| crystal | space group | case | functional | result |
|---|---|---|---|---|
| Al6RhIr5 | Cmmm | - | GGA-PBEsol | ΔH_f -0.96 eV/atom |
| (0 1 0) Cr4N surface | Fdd2 | 9.2 Å thin film | GGA-PBEsol | work function Φ 3.83 eV |